DFT results

HSE06 predicts that Ta₃Nb₂Te₄ [Cm] has a calculated band-gap energy of 0.0 eV.
PBEsol predicts that AuCoS₂ [R3̄m] has a calculated band-gap energy of 0.2 eV.
HSE06 gives the (110) face of TaNbCrRu [P4mm] (6.6 Å thick film) a calculated band-gap energy of 0.0 eV.
PBEsol predicts that the (100) face of HfTiBi [Pnma] (10.9 Å thick film) has a calculated band-gap energy of 0.0 eV.
HSE06 gives a (100) film of Pd₇In (roughly 8 Å in thickness, outermost In sites occupied by Mg) a calculated band-gap energy of 0.0 eV.
HSE06 predicts that the (100) face of Fe₂Pd₃Ni [C2/m] (7.9 Å thick film) has a calculated band-gap energy of 0.0 eV.
LDA gives the (010) surface of SrW2O6 [C2/m] (17.6 Å film) a calculated band-gap energy of 1.3 eV.
HSE06 predicts that the (001) face of Zn₃In [Cmcm] (8.4 Å thick film) has a calculated band-gap energy of 0.0 eV.
PBEsol predicts that the (010) face of NiAu₅Cu₆ [Cmmm] (11.7 Å thick film) has a calculated band-gap energy of 0.0 eV.
r2SCAN gives BaAu₂GeTe₄ [I222] (remark: doubtful: the gap is so narrow that the bands may be crossed or inverted) a calculated band-gap energy of 0.1 eV.
HISS gives the (001) surface of GdLuO3 [Pnma] (11.2 Å film) a calculated band-gap energy of 4.7 eV.
HSE06 predicts that In₄GaP₃Sb₂ [Imm2] has a calculated band-gap energy of 0.5 eV.
LDA gives a sheet of VSCl [C2/m] (2 layers) (remark: doubtful: the cells may be in different spin or electronic states, so their differences needn't come from the stated change) a calculated band-gap energy of 0.0 eV.
HSE06 gives the (112̄0) face of SrAl₂H₂ [P3̄m1] (9.0 Å thick film) a calculated band-gap energy of 0.0 eV.
optB86b-vdW predicts that a (001) film of ZrAgAl (~11 Å thick, indexed on the ordered crystal's axes) has a calculated band-gap energy of 0.0 eV.
GW (G0W0@HSE06) gives Rb₂CaH₄ [I4/mmm] a calculated band-gap energy of 6.3 eV.
HSE12s predicts that WMo₃P₆As₂ [Cm] has a calculated band-gap energy of 0.0 eV.
HSE06 gives the (100) face of Zr₅FePt₂ [Pbam] (3.6 Å thick film) a calculated band-gap energy of 0.0 eV.
WC gives Ta₂AuAl [P4mm] a calculated band-gap energy of 0.0 eV.
PBEsol predicts that the (110) face of Mn₃Co [P4/mmm] (7.9 Å thick film) (remark: doubtful) has a calculated band-gap energy of 0.0 eV.
HSEsol gives the (100) surface of Pd3Ag4 [Immm] (4.2 Å film) a calculated band-gap energy of 0.0 eV.
HSE06+D3 predicts that a sheet of WMoSe₂Te₂ [C2/m] (thickness of 2 layers) has a calculated band-gap energy of 1.3 eV.
HSE06 gives the (112̄0) face of La₂Pt₃NiIn₂ [P3m1] (4.6 Å thick film) a calculated band-gap energy of 0.0 eV.
HSE06 predicts that the (110) surface of HfZr4C5 [I4/mmm] (9.3 Å film) has a calculated band-gap energy of 0.0 eV.